{"compound": "ilmenite-type CuO3V", "space_group": "R-3, rhombohedral", "system": "element: Cu, temperature: 700, vacancies: 2", "method": "PET-MAD corrected by r²SCAN, by classical dynamics", "log10 of Cu's tracer diffusion coefficient (or its upper limit) at 700 K with 2% of its sites empty, in dynamics under a potential corrected by DFT [cm²/s]": -6.77, "log10 of Cu's ionic conductivity (or its upper limit) at 700 K with 2% of its sites empty, in dynamics under a potential corrected by DFT [S/cm]": -1.76, "activation energy of Cu's diffusion with 2% of its sites empty, in dynamics under a potential corrected by DFT [eV]": 0.34}